DFT results

[r2SCAN] Ga7N2P5 in I-4m2: average volume per atom = 17.4 Å³ per atom
[PBEsol] Si2Zr in No. 63, at 20 GPa: density of states within about 0.2 eV of the Fermi energy = 0.180 states/eV per atom
[PET-OMat-S (machine-learned potential)] Cu3Mo2 in No. 129: polycrystalline shear modulus in the Voigt-Reuss-Hill approximation = 22.47 GPa, Hill Young's modulus E_H = 64.65 GPa, stiffness matrix element C11 = 290.1 GPa, stiffness matrix element C12 = 122.2 GPa, stiffness matrix element C13 = 144.7 GPa, stiffness matrix element C33 = 200.3 GPa
[PBEsol] Ca3Cu2Mg2P4 in No. 164 (remark: doubtful: the gap is so narrow that the bands may be inverted): CBM effective mass = 0.46 m_e
[PBEsol] LuNbO4 in No. 13: bulk modulus = 164 GPa
[r²SCAN+rVV10] SeSi in No. 8, lattice parameters set to SiTe values (remark: doubtful: the gap is so narrow that the bands may be crossed or inverted): calculated E_g^dir = 0.355 eV
[PET-OMat-S (machine-learned potential)] Cr2Hf2N7Ti3 in No. 160: average volume per atom = 9.9 Å³ per atom
[PET-OMat-S (machine-learned potential)] AlMn5Si4 in No. 123 (remark: doubtful: it relaxed to a cell whose proportions differ from the given one's by over 8%): formation energy from the elements = -0.36 eV/atom
[LDA] MgPb3SnTe5 in No. 160, -1% [11-20] uniaxial strain: m_h* (harmonic average over directions) = 0.126 m_e
[HSE06] F6GeLiRb in No. 149: average volume per atom = 15.8 Å³ per atom
[WC] O6PbSn2Sr in No. 121: m_h* (harmonic average over directions) = 1.357 m_e
[PET-MAD-S 1.6 (machine-learned potential)] ordered AgSn0.5Ge0.5SiP3 in No. 1, P1 configuration, 50% heteroatomic pairs: formation energy from the elements = -0.07 eV/atom